Computed values

When tetragonal LaOF in P4/nmm is calculated with r2SCAN+D3(BJ), the average electronic part of the relative permittivity is 3.391, the n_∞ (orientational average) is 1.841 and the birefringence Δn (n_e − n_o) is -0.109.

When Rb2K2HgP2 in R-3m is calculated with GGA-PBEsol (remark: doubtful), the average electronic part of the relative permittivity is 4.977, the mean κ_lat (T = 300 K) is 0.985 W m⁻¹ K⁻¹, the lattice thermal conductivity κ_⊥ (normal to c) at 300 K is 0.956 W m⁻¹ K⁻¹, the lattice thermal conductivity κ_L along c at 300 K is 1.044 W m⁻¹ K⁻¹, the average lattice thermal conductivity of the isotopically pure crystal at 300 K is 0.987 W m⁻¹ K⁻¹ and the n_∞ (orientational average) is 2.231.

When Ga3GeCN3 in Pm, monoclinic is calculated with DFT-LDA, the average electronic part of the relative permittivity is 6.266 and the n_∞ (orientational average) is 2.503.

When MgSe in F-43m (on the lattice of MgPo) is calculated with GGA-PBEsol, the average electronic part of the relative permittivity is 5.130, the n_∞ (orientational average) is 2.265 and the birefringence Δn (n_e − n_o) is 0.000. Measurements on unstrained MgSe (phase not stated) find a refractive index of 2.48 (at 589 nm). Measurements on unstrained MgSe (rock salt, Fm-3m) find an electronic permittivity of 5.9.

We ran GGA-PBEsol on SiGe3O8 in P-4 and found that its average electronic part of the relative permittivity is 2.670, its n_∞ (orientational average) is 1.634 and its birefringence Δn (n_e − n_o) is 0.017.

We ran AK13 on InBiS4 in P2/c, monoclinic (remark: doubtful) and found that its average electronic part of the relative permittivity is 10.03 and its n_∞ (orientational average) is 3.167.

When Zn2SnSe4 in I-4, tetragonal is calculated with r2SCAN+D3(BJ) (remark: doubtful), the average electronic part of the relative permittivity is 7.228 and the n_∞ (orientational average) is 2.689.

We ran r²SCAN on MgCdZnTe3 in Imm2, orthorhombic and found that its average electronic part of the relative permittivity is 6.630 and its n_∞ (orientational average) is 2.575.

When Ba2SnTe3 in C2/m is calculated with GGA-PBEsol, the average electronic part of the relative permittivity is 9.486 and the n_∞ (orientational average) is 3.080.

When Cs3RhF6 in R-3, rhombohedral is calculated with GGA-PBEsol, the average electronic part of the relative permittivity is 2.617, the n_∞ (orientational average) is 1.618 and the birefringence Δn (n_e − n_o) is 0.007.

When Ca2ZnO3 in P-3m1, trigonal is calculated with GGA-PBEsol, the average electronic part of the relative permittivity is 4.322, the n_∞ (orientational average) is 2.079 and the birefringence Δn (n_e − n_o) is -0.046.

When LiNbO3-type zinc metagermanate (-2% uniaxial strain along [11-20]) is calculated with r2SCAN+D3(BJ), the average electronic part of the relative permittivity is 4.258 and the n_∞ (orientational average) is 2.063.